| Compound | Space group | Method | Remark | Result |
|---|---|---|---|---|
| monoclinic Y$_2$CuPdO$_6$ | P2$_1$/c | HSE | - | calculated band gap 1.9 eV |
| tetragonal BaMg$_2$AgGe | I4mm | r²SCAN | - | worst-axis resistivity scaling figure of merit ρ$_0$ × λ 19.8 ×10⁻¹⁶ Ω m² |
| orthorhombic Ni$_8$GeSi$_2$ | Immm | r²SCAN | - | R(450 nm) 48 %; R(550 nm) 61 %; R(633 nm) 65 %; R(650 nm) 66 % |
| Ca4Au3Ga | Pmm2 | r²SCAN | - | unscreened Drude plasma energy 3.58 eV; lowest principal unscreened plasma frequency 2.81 eV; lowest plasmon energy 10.76 eV; Q$_{LSP}$ (−ε′/ε″) at 633 nm 0.98; solar absorptivity of the opaque material 36 %; T$_{vis}$ of a 10 nm film 50 % |
| monoclinic La$_2$Mg$_3$Zn$_2$ | C2/m | r²SCAN | - | formation enthalpy -0.2 eV/atom |
| orthorhombic Y$_2$NiSe | Cmcm | r²SCAN | - | imaginary part of the interband dielectric function at 3 eV 6.0; imaginary part of the interband dielectric function at 5 eV 6.0 |
| orthorhombic La$_2$SbN | Pnma | r²SCAN+rVV10 | - | V/N 27 Å^3/atom |
| rhombohedral Sc$_4$Rh$_2$InGa | R$\bar{3}$m | r²SCAN | - | worst-axis resistivity scaling figure of merit ρ$_0$ × λ 12.6 ×10⁻¹⁶ Ω m² |
| orthorhombic C$_8$N$_2$F$_4$ | P2$_1$2$_1$2$_1$ | r²SCAN+rVV10 | - | number of electrons in occupied 2p states per C atom 2.4; occupied C 2p band centre relative to the VBM -5.28 eV; number of electrons in occupied 2p states per N atom 3.5; occupied N 2p band centre relative to the VBM -2.66 eV; number of electrons in occupied 2p states per F atom 5.2; occupied F 2p band centre relative to the VBM -5.82 eV |
| orthorhombic K$_2$PtTeSe | Imm2 | r²SCAN+rVV10 | - | number of electrons in occupied 5p states per Te atom 4.7; occupied Te 5p band centre relative to the VBM -2.40 eV; number of electrons in occupied 4p states per Se atom 4.8; occupied Se 4p band centre relative to the VBM -2.47 eV |
| monoclinic Pt$_2$AgAu | C2/m | r²SCAN | - | optical absorption per unit volume of a small spherical particle in water between 400 and 700 nm 20 μm²/μm³; optical absorption per unit volume of a small spherical particle in water between 700 and 1350 nm 3.6 μm²/μm³ |
| tetragonal Ac$_3$Pa$_2$N$_5$S$_2$ | I4/mmm | r²SCAN shifted to the HSE06 gap | - | zero-frequency electronic refractive index 2.60; ε$_∞$ 6.77; optical constant n at 589 nm 2.75; long-wavelength birefringence 0.050; optical birefringence at 589 nm 0.061; photon energy at which the direct absorption coefficient reaches 1 μm⁻¹ 3.17 eV |
| TmRhIn | P-62m | r²SCAN | - | CIE L* 74; a* (CIELAB colour) 4; colour coordinate b* -6; chroma C* 7 |
| monoclinic Cs$_2$RbTbCl$_6$ | P2$_1$/c | r²SCAN+rVV10 | - | formation enthalpy -2.5 eV/atom |
| orthorhombic Mg$_6$Rh$_5$Zn | Immm | r²SCAN | - | number of electrons in occupied 4d states per Rh atom 8.9; barycentre of the filled part of the Rh 4d band referenced to the Fermi energy -1.87 eV; number of electrons in occupied 3d states per Zn atom 10; barycentre of the filled part of the Zn 3d band referenced to the Fermi energy -7.43 eV |
| K2DyTmTe4 | P2/m | r²SCAN+rVV10 | 4f levels left out | energy above hull (E$_{hull}$) 0.0 meV atom⁻¹; ρ$_{calc}$ 5.56 g/cm3; energy of formation including the spin-orbit interaction -1.628 eV/atom |